Compound, System, Theory, Remark, Result
Pca2_1 HfO2 (010) slab in vacuum (6 cation layers), "c-axis polarization, clean 2×1 cell, 2 substitutional La on Hf and 1 O vacancy per 53 Å² cell, dopants at mid-thickness", r2SCAN on r2SCAN+rVV10 geometries, not checked against measurements; includes the doped film's leaving its phase; its sign can depend on which middle layer the dopants took, change in vacuum level difference upon doping (initially higher-E_vac face minus initially lower-E_vac face) -1.73 eV
Pca2_1 Hf0.5Zr0.5O2 (001) slab in vacuum (6 cation layers), "P ∥ c, Hf/Zr layer-ordered, 1×2 supercell, passivated by 2 OH⁻ on the +P face and 2 H⁺ on the −P face, 2 Nd_Hf + 1 V_O per 53 Å², dopants in the central layers", LDA on r2SCAN+rVV10 geometries, not checked against measurements; the doped film is only metastable; includes a rearrangement of a face; sensitive to the arrangement of H; its sign can depend on which middle layer the dopants took, ΔE_vac(doped) − ΔE_vac(undoped) with ΔE_vac taken as positive minus negative polar face -1.12 eV
Pca2_1 Hf0.5Zr0.5O2 (001) slab in vacuum (6 cation layers), "P ∥ c, Hf/Zr layer-ordered, 1×2 supercell, passivated by 2 OH⁻ on the +P face and 2 H⁺ on the −P face, 2 Ga_Hf + 1 V_O per 53 Å², dopants in the central layers", r2SCAN+rVV10, not checked against measurements; the doped film is only metastable; includes a lasting rearrangement of the host; includes a rearrangement of a face; sensitive to the arrangement of H; its sign can depend on which middle layer the dopants took, ΔE_vac(doped) − ΔE_vac(undoped) with ΔE_vac taken as positive minus negative polar face -1.11 eV
"substrate-free Hf0.5Zr0.5O2 film 6 cation layers thick, cut parallel to the (101) plane of the tetragonal P42/nmc crystal", "indexed on a 3.6 × 3.6 × 5.2 Å cell, Hf and Zr in alternate planes, with 2 H2O taken up on each face, doped with 1 Ge for Hf per 45 Å² cell, dopants in the outermost cation layer at the face with the higher vacuum level before doping", PBEsol on r2SCAN+rVV10 geometries, not checked against measurements; sensitive to the arrangement of H, change in vacuum level difference upon doping (initially higher-E_vac face minus initially lower-E_vac face) -0.15 eV
Pca2_1 ZrO2 (001) slab in vacuum (6 cation layers), "polar axis [001], 1×2 slab with 2 OH⁻ added to the positively poled face and 2 H⁺ to the negatively poled face, 2 Zr replaced by Lu and 1 O removed per 53 Å² cell, Lu in the outermost cation layer of the negatively poled face", r2SCAN on r2SCAN+rVV10 geometries, not checked against measurements; sensitive to the arrangement of H, ΔE_vac(doped) − ΔE_vac(undoped) with ΔE_vac taken as positive minus negative polar face -0.82 eV
"substrate-free HfO2 film 6 cation layers thick, cut parallel to the (101) plane of the tetragonal P42/nmc crystal", "indexed on a 3.6 × 3.6 × 5.2 Å cell, with 2 H2O taken up on each face, doped with 2 N for O and 1 O vacancy per 45 Å² cell, dopants in the outermost cation layer at the face with the lower vacuum level before doping", r2SCAN+rVV10, not checked against measurements; the doped film is only metastable; sensitive to the arrangement of H, change in vacuum level difference upon doping (initially higher-E_vac face minus initially lower-E_vac face) 0.35 eV
Pca2_1 Hf0.5Zr0.5O2 (111) slab in vacuum (6 cation layers), "polar c axis, alternate Hf and Zr layers, 1 × 2 in-plane cell, OH⁻/H⁺ passivation (2 of each, OH⁻ on the positive face, H⁺ on the negative face), 2 Y-for-Hf substitution and 1 O vacancy per 91 Å² cell, dopants in the outermost cation plane at the negative face", r2SCAN+rVV10, not checked against measurements; includes a lasting rearrangement of the host; sensitive to the arrangement of H, ΔE_vac(doped) − ΔE_vac(undoped) with ΔE_vac taken as positive minus negative polar face 0.52 eV
"substrate-free HfO2 film 6 cation layers thick, cut parallel to the (101) plane of the tetragonal P42/nmc crystal", "indexed on a 3.6 × 3.6 × 5.2 Å cell, with 2 H2O taken up on each face, doped with 1 Si for Hf per 45 Å² cell, dopants in the outermost cation layer at the face with the lower vacuum level before doping", r2SCAN+rVV10, not checked against measurements; includes the doped film's leaving its phase; sensitive to the arrangement of H, change in vacuum level difference upon doping (initially higher-E_vac face minus initially lower-E_vac face) 1.65 eV
Pca2_1 HfO2 (001) slab in vacuum (6 cation layers), "[001] polar axis, 1×2 in-plane cell, 2 × (OH⁻ added to the positive side, H⁺ to the negative side), 1 × Hf→Be substitution and 1 × O vacancy in each 52 Å² cell, dopants at mid-thickness", r2SCAN on r2SCAN+rVV10 geometries, not checked against measurements; includes a rearrangement of a face; sensitive to the arrangement of H; its sign can depend on which middle layer the dopants took, ΔE_vac(doped) − ΔE_vac(undoped) with ΔE_vac taken as positive minus negative polar face -1.71 eV
"free-standing ZrO2 slab (parent phase: monoclinic P21/c, orientation: (-111), cation layers: 6)", "with 2 H2O taken up on each face, doped with 1 Si for Zr per 44 Å² cell, dopants in the outermost cation layer", PBEsol on r2SCAN+rVV10 geometries, not checked against measurements; includes a lasting rearrangement of the host; sensitive to the arrangement of H, vacuum-level offset of the doped film minus that of the undoped film (dopant-side face relative to the opposite face) 0.69 eV
"free-standing wz-ZnO(0001) (bulk space group P6_3mc, thickness of 7 cation layers)", "2×2 cell, 2 pairs of OH⁻ (+ face) and H⁺ (− face), 1 Zn → Be per 36 Å² cell, dopants in the outermost cation plane at the − face", LDA on r2SCAN+rVV10 geometries, not checked against measurements; sensitive to the arrangement of H, ΔE_vac(doped) − ΔE_vac(undoped) with ΔE_vac taken as positive minus negative polar face 0.02 eV
Pca2_1 ZrO2 (001) slab in vacuum (6 cation layers), "Ps ∥ c, 1×2, 2 OH⁻ added on the face the polarization points toward and 2 H⁺ on the opposite face, 1 La for Zr with 1 F for O per 53 Å² cell, dopants in the first cation layer at the face the polarization points away from", r2SCAN on r2SCAN+rVV10 geometries, not checked against measurements; sensitive to the arrangement of H, ΔE_vac(doped) − ΔE_vac(undoped) with ΔE_vac taken as positive minus negative polar face -0.11 eV
a free-standing (001) film of 6 cation layers cut from polar orthorhombic (Pca21) ZrO2, "polar axis c, 1×2 cell, with 2 × (OH⁻ added on the positive face and H⁺ added on the negative face), doped with 1 Zn for Zr and 1 O vacancy per 53 Å² cell, dopants in the outermost cation layer at the polarization's positive face", r2SCAN+rVV10, not checked against measurements; the doped film is only metastable; sensitive to the arrangement of H, ΔE_vac(doped) − ΔE_vac(undoped) with ΔE_vac taken as positive minus negative polar face 0.68 eV